Formula & Symmetry & System & Method & Remark & Formation energy of the most stable exchange antisite pair [eV] \\
\hline
BiAgOTe & P4/nmm, no. 129 & elements: metals & HSE06 & - & 2.14 \\
AuTi2N MAX phase & - & - & r2SCAN & - & 3.52 \\
molybdenum cobalt silicide Mo3Co2Si3 & Pm, no. 6 & - & r2SCAN & - & -0.29 \\
Y3Cu5 & Cmcm & elements: metals & r2SCAN & another defect is cheaper & 2.46 \\
tin vanadium oxide SnV2O7 & Pa-3, no. 205 & - & r2SCAN & - & 2.51 \\
barium zirconium nitride BaZrN2 & P4/nmm, no. 129 & elements: metals & HSEsol & - & 3.09 \\
potassium tantalum selenide KTaSe3 & Pnma, no. 62 & elements: metals & r2SCAN & - & 3.18 \\
strontium beryllium antimonide Sr2BeSb2 & I-42d, no. 122 & elements: metals & r²SCAN+rVV10 & another defect is cheaper & 3.84 \\